DFT results

α-cristobalite SiO2(101) with 4.9 Q3 silanols per nm² before adsorption, after taking up 0.6 HF per nm², lateral cell area of 1.63 nm² / HSE06//r²SCAN+rVV10 / vacuum potential energy step change from the unmodified surface, relative to the deep-slab potential: 0.16 eV
free-standing (-201) nanosheet of β-Ga2O3 (C2/m) containing 6 layers of cations, indexed on a 12.2 × 3.0 × 5.8 Å cell, 2×1 cell, with 1 × (O replaced by 2 F) on each face per 45 Å² cell / r²SCAN+rVV10 (remark: not checked against measurements) / surface stress component parallel to the 6.08 Å lattice vector (positive = tensile): -1.28 N/m / tension-positive surface stress at right angles to the cell's 6.08 Å side: -0.26 N/m / unsigned shear surface stress along the cell's 6.08 Å side: 0.06 N/m
Si in Fd-3m, cleavage fracture on a (100) plane decorated with As_Si substitutional defects, arsenic sheet concentration 1.69/nm², equivalent to 1 in every 4 primitive planar cells, neutral supercell, split at an interlayer distance of 1.36 Å and then relaxed, As on the exposed face / DFT (r2SCAN) (remark: may be a surface state) / E_vac − E_HOMO for the surface with As: 5.20 eV
bare Mo(110) slab, dicarbonyl(methylcyclopentadienyl)(nitrosyl)molybdenum adsorbed on a full inhibitor layer of acetic acid (bound by AcOH → C2H3O* + O* + ½ H2; 3.9 per nm²), less one molecule per cell,, 1.54 nm² slab cell, gas phase at 10 Pa / transition-state theory on optB88-vdW//r²SCAN+rVV10 (remark: not checked against measurements; with estimated vibrations) / log10 θeq of the intact molecule at 250 °C, neglecting reactions: 0.0
RuCl4(g) + 4/3 SiH3CH3(g) → Ru(s) + 4/3 SiCl3CH3(g) + 2 H2(g) / optB88-vdW//rev-vdW-DF2 (remark: this method missed its lab check, putting depositions too far uphill) / electronic energy change of the reaction, ΔE: -5.23 eV / Gibbs reaction energy at 200 °C, all gases at 1 bar each: -5.57 eV / Gibbs reaction energy at 300 °C, all gases at 1 bar each: -5.63 eV / Gibbs reaction energy at 400 °C, all gases at 1 bar each: -5.70 eV
Cl2 adsorbed on freestanding monolayer h-BN, intact molecule, surface coverage 0.74 nm^-2 / r²SCAN+rVV10 (remark: not checked against measurements) / E_ads (negative for stable adsorption): -0.26 eV
RuSi in Pm-3m, in tension along [111], other stresses relaxed / DFT (r2SCAN) / minimum eigenvalue of the acoustic tensor at 5% tensile strain: 78.8 GPa / minimum eigenvalue of the acoustic tensor at 7.5% tensile strain: 71.7 GPa
H/PtSi(011), Si-terminated, axes b < a < c, simulation cell of 1.58 nm² in the surface plane / rev-vdW-DF2 / Φ at 7.6 adsorbates per nm²: 4.91 eV / mean net charge per adsorbate from Bader analysis, coverage 7.6 per nm²: -0.44 e / Φ at 10.1 adsorbates per nm²: 4.90 eV / mean net charge per adsorbate from Bader analysis, coverage 10.1 per nm²: -0.35 e / Φ at 12.7 adsorbates per nm²: 4.80 eV / mean net charge per adsorbate from Bader analysis, coverage 12.7 per nm²: -0.29 e
Mg:Hf0.5Zr0.5O2 in the antipolar Pbca phase, 3.12 cation% Mg, with compensating V_O on 1.56% of O sites, in-plane lattice fixed to the polar phase's (111) plane at -1% biaxial strain, most stable orientation of this phase, one Zr16Hf15MgO63 special quasirandom structure / r²SCAN+rVV10 / unit-cell volume per cation site: 33.04 Å^3 / average biaxial film stress σf (compressive negative): -2.5 GPa
amorphous In-Ga-O with In:Ga = 2:1, Ga atom (bonded to 5 O; 3.67 Å from the defect) at an O vacancy holding two H (charge 0; as two H on metals; the missing O was bonded to 3 In and 1 Ga; nearest metals Ga at 1.9 Å, In at 2.2 Å, In at 2.3 Å, In at 2.5 Å and In at 3.4 Å) / HSE06 on r²SCAN geometries (remark: such values missed their lab check; a learned potential made the glass) / ⁷¹Ga quadrupole coupling constant (C_Q): 24.5 MHz
amorphous Al2O3 bearing 7.2 OH groups per square nanometer, surface Al atom (bonded to 4 O, and to O of the adsorbate; 1.8 Å below the adsorbate-free surface's top heavy atom) beside reacted CF3COOH (split into C2F3O2 (on Al) and H (on O)), surface coverage 0.90 nm⁻² / r²SCAN on r²SCAN+rVV10 geometries (remark: one small patch, and a learned potential made the glass; the surface is metastable, as it has a lower form; other products may be lower) / ground-state Bader charge of Al: 2.52 e / Bader charge on Al in the core-hole state, including the charge of the hole: 2.98 e
amorphous HfO2 surface bearing 6.7 OH groups per nm², reaction O-H* + HfCp(NMe2)3 → O-Hf(C5H5)(NMe2)2* + HNMe2 (HfCp(NMe2)3 = (cyclopentadienyl)tris(dimethylamido)hafnium) at a full inhibitor layer of butanethiol (bound by BuSH + OH* → C4H9S* + H2O; 3.3 per nm²), 1.19 nm² slab cell, gas phase at 10 Pa / transition-state theory on HSE06-D3(BJ)//r²SCAN+rVV10 (remark: not checked against measurements; one patch of a glass that a learned potential made; with estimated vibrations) / log10 of the forward rate constant from the adsorbed state (s⁻¹) at 250 °C: -3.1
second transition state in the aqueous cleavage of the Si-O bond of SiF3-OSiH3 (a cluster model of SiO2) by HF with H3PO4, 3 further explicit waters, etchant at 1 mol/L, its parts already together, associative path; at this point: Si-O forms / B3LYP-D4/C-PCM / distance between the central Si and the leaving O: 1.698 Å / imaginary frequency magnitude: 56 cm⁻¹ / forming Si–O bond distance: 2.828 Å / angle between the incoming and leaving groups at the reaction center: 75 deg
acid dissociation equilibrium [Ga(NH3)2(H2O)4]³⁺ ⇌ [Ga(NH3)2(OH)(H2O)3]²⁺ + H⁺ in water / LC-ωPBE-D3(BJ)/SMD//B3LYP-D4 with no outer waters and a literature proton hydration energy (remark: the same calculation in ωB97M-V/SMD missed its lab check; the method's mean absolute error on like measurements is 4.1 log units) / −log₁₀ Ka (T = 25 °C): 0.0
GaF3(01-12) at its fivefold site, reaction GaCl2* + F* → Ga vacancy + GaFCl2(g) at a top Ga atom (originally bonded to 5 F), lateral cell area of 2.01 nm² / ωB97M-V//r²SCAN+rVV10 (remark: not checked against measurements; a state may be metastable) / desorption energy of the volatile etch product: 3.57 eV
Cu2O in Pn-3m, N on O's site next to a vacancy of O, charge -1, atom: Cu with 1 O at 1.95 Å and 3 Cu at 2.44 Å, 1.4 Å from the defect / r²SCAN ΔSCF (remark: such values missed their lab check, which had only other elements) / Cu 2p core-level binding energy shift from the defect-free crystal: -0.57 eV / initial-state Cu 2p binding-energy shift with respect to the pristine crystal: -0.62 eV / final-state relaxation contribution to the Cu 2p BE shift from the perfect-lattice value: 0.05 eV
gaseous NH2I, name: iodoamine / CCSD(T)//ωB97X-D3(BJ) / vertical ionisation energy (VIE): 9.29 eV
NiAl in Pm-3m, Li migration by the vacancy mechanism, on Ni's site, paired with a vacancy of Ni / RPBE on r²SCAN geometries (remark: not checked against measurements; an upper bound; activation energies built on it missed their lab check) / Em (3D): 2.46 eV / highest saddle-point energy for solute jumps, relative to the most stable solute–vacancy pair: 1.58 eV
β-Si3N4(0001) with 6.0 OH and 6.0 NH per nm², H2 adsorbed on a full inhibitor layer of (dimethylamino)trimethylsilane (bound by SiMe3(NMe2) + H* → SiC3H9* + C2H7N; 2.0 per nm²), 1.50 nm² cell / transition-state theory on rev-vdW-DF2//r²SCAN+rVV10 (remark: r2SCAN+rVV10 missed its lab check on layers' densities and losses; the slab has a lower form) / log10 of the molecular desorption rate constant in s⁻¹ at 150 °C: 12.3 / log10 of the molecular desorption rate constant in s⁻¹ at 250 °C: 12.2 / log10 of the molecular desorption rate constant in s⁻¹ at 350 °C: 12.1 / log10 of the molecular desorption rate constant in s⁻¹ at 450 °C: 12.0
gas-phase dissociation MoMe(CO)⁺ → Mo(CO) + CH3⁺ / ωB97M-V//ωB97X-D3(BJ) (remark: not checked against measurements) / dissociation energy D_0: 5.66 eV
BaTiO3(001) thin-film capacitor (polar tetragonal P4mm phase) with Rh-terminated RhAl(001) electrodes at zero bias (short circuit), monodomain ferroelectric of 17 cation planes with TiO2 terminations, CsCl-type RhAl epitaxially strained to it, atomically sharp interfaces / r²SCAN+rVV10 (remark: this method missed its lab check; the electrode is strained by up to 5.7%; carriers spilled into the film in r2SCAN+rVV10, so barriers and fields reflect a pinned band edge, not the interface; includes any change in the interface's bonding) / ΔΦB for electrons (P away from electrode − P toward electrode): 0.51 eV / ΔφBn on switching P from pointing toward the electrode to pointing away from it, scaled to the thick-film limit: 0.65 eV / effective interfacial screening length: 0.084 Å
(100)-oriented MgO with a clean surface, top Mg atom (originally bonded to 5 O) carrying 1 dmae (the surface has 1 H on its O atoms; dmae = 2-dimethylaminoethoxide), lateral cell area of 1.41 nm² / r²SCAN+rVV10 / Bader net atomic charge (NAC) of Mg: 1.75 e / Σq_Bader over the ligands: -0.85 e / outward displacement of the Mg atom: 0.17 Å / shortest bond distance from the Mg atom to the surface: 2.06 Å / number of unbroken bonds between the Mg atom and the surface: 5
ZrSi2 in Cmcm, Ni at the Si position (NiSi), 4c silicon site, first neighbor another silicon atom 2.60 Å away / PBEsol + defect scattering theory (remark: not checked against measurements; may not be converged with the cell's size) / direction-averaged residual resistivity per atomic percent in the dilute limit: 31.0 μΩ cm per at.%
hydrogen-passivated (2×1) reconstruction of the germanium (001) surface, outside the reaction site, reaction Si2H6(g) → Si2H5* + H* (dissociative adsorption; Si2H5 goes to the Ge atom and H to the Sn atom) at the two atoms of one dimer (bare Ge and bare Sn), 2.56 nm² slab cell / rev-vdW-DF2//r²SCAN+rVV10 (remark: not checked against measurements) / adsorption energy before reaction (negative if bound): -0.39 eV / reaction energy from separated reactants to product: -0.98 eV